{"formula": "Hf2ZrNbO8", "sg": "#25", "case": "+1.6% biaxial strain in the (001) plane", "xc": "r²SCAN", "remark": "doubtful", "density of states within about 0.4 eV of the Fermi level [states/eV per atom]": 0.301}